First-principles data

Within PBEsol+D3(BJ), monoclinic Ba2Bi2O2S3 [No. 12] ((100) biaxial strain, ε = -1.5%) is found to have a calculated energy band gap of 1.63 eV. Within DSH, cubic FrCsPb2F6 [No. 225] is found to have a calculated energy band gap of 5.51 eV. monoclinic BeInAlSe2S2 [No. 5] was studied in GGA-PBEsol, where its calculated energy band gap equals 1.71 eV. tetragonal Co4Si [No. 87] (uniaxial strain ∥ [001]: -1.5%) was studied in HSE, where its calculated energy band gap equals 0.00 eV.